Calculated properties

Y(SeO3)2 in P21/c
functional: r²SCAN shifted to the HSE06 gap
RI (λ = 589 nm, ⊥ ab plane): 0.37
refractive index n along [100] at λ = 589 nm: 1.75
refractive index nb at 589 nm: 1.86

C₁₄H₁₅N₃OS in P2₁
functional: r²SCAN+rVV10 shifted to the HSE06 gap
refractive index nb at 589 nm: 1.66
real part of the refractive index at 589 nm with the electric field 18° off the a axis: 1.91
refractive index at 589 nm at 30° to the c axis: 2.02

SrZrO3 in R-3c
functional: r²SCAN shifted to the HSE06 gap
refractive index perpendicular to the c axis at 589 nm: 2.03
index of refraction along c at a wavelength of 589 nm: 2.00

BaNiSe₂O₆ in Pnma
functional: r²SCAN+U shifted to the HSE06 gap
refractive index n along [100] at λ = 589 nm: 1.93
refractive index nb at 589 nm: 1.96
index of refraction along c at a wavelength of 589 nm: 1.87

C₂₄H₂₂Mn₃N₂₈ in C2
functional: r²SCAN+rVV10 shifted to the HSE06 gap
principal refractive index at 589 nm (axis close to the bc-plane normal): 1.67
refractive index nb at 589 nm: 2.21
refractive index at 589 nm at 7° to the c axis: 2.26

Mo₃Se₄S₂ in P3m1
functional: r²SCAN+rVV10 shifted to the HSE06 gap
refractive index perpendicular to the c axis at 589 nm: 4.86
index of refraction along c at a wavelength of 589 nm: 3.32

CuLaBaS₃ in Pnma
functional: r²SCAN+rVV10 shifted to the HSE06 gap
refractive index n along [100] at λ = 589 nm: 2.63
refractive index nb at 589 nm: 2.63
index of refraction along c at a wavelength of 589 nm: 2.54

RhBrCl₂ in C2/m
functional: r²SCAN+rVV10 shifted to the HSE06 gap
index of refraction along c at a wavelength of 589 nm: 2.35
refractive index along a* (λ = 589 nm): 2.56
refractive index nb at 589 nm: 2.64

SnIn₃K₃S₈ in R3̄m
functional: r²SCAN+rVV10 shifted to the HSE06 gap
refractive index perpendicular to the c axis at 589 nm: 2.43
index of refraction along c at a wavelength of 589 nm: 2.28

PbHBrF₂ in P2₁/m
functional: r²SCAN shifted to the HSE06 gap
refractive index nb at 589 nm: 1.97
principal refractive index at 589 nm (axis nearly normal to the ab plane): 2.05
real part of the refractive index at 589 nm with the electric field 6° off the a axis: 2.19

AlInSr₃O₆ in R3̄c
functional: r²SCAN shifted to the HSE06 gap
refractive index perpendicular to the c axis at 589 nm: 1.88
index of refraction along c at a wavelength of 589 nm: 1.95

NaSmSe₂O₇ in P2₁/c
functional: r²SCAN shifted to the HSE06 gap
real part of the refractive index at 589 nm with the electric field 29° off the a axis: 1.76
refractive index nb at 589 nm: 1.83
refractive index at 589 nm at 30° to the c axis: 1.88

VLi₂F₅ in C2/c
functional: r²SCAN+U shifted to the HSE06 gap
refractive index at 589 nm at 9° to the c axis: 1.46
principal refractive index at 589 nm (axis close to the bc-plane normal): 1.51
refractive index nb at 589 nm: 1.51

EuBa₂O₃Br in P4/nmm
functional: r²SCAN shifted to the HSE06 gap
refractive index perpendicular to the c axis at 589 nm: 1.87
index of refraction along c at a wavelength of 589 nm: 1.85

BeThN2 in Cmcm
functional: r²SCAN shifted to the HSE06 gap
refractive index n along [100] at λ = 589 nm: 2.93
refractive index nb at 589 nm: 2.84
index of refraction along c at a wavelength of 589 nm: 2.74

CuF₃ (copper trifluoride) in R3̄c
functional: r²SCAN shifted to the HSE06 gap
refractive index perpendicular to the c axis at 589 nm: 2.14
index of refraction along c at a wavelength of 589 nm: 2.19